| Formula | Symmetry | Theory | D(E) averaged from about 0.4 eV below to about 0.4 eV above EF [states/eV per atom] | Spin polarisation near the Fermi level [%] | Maximum site-projected spin moment [μ_B] | Mixing enthalpy with respect to Fd3̄m PuZn₂ and Fd3̄m PuPd₂ [meV/atom] |
|---|---|---|---|---|---|---|
| Pd₃ZnPu₂ | R3̄m, rhombohedral | PBEsol | 1.971 | 80.45 | 5.071 | -98.52 |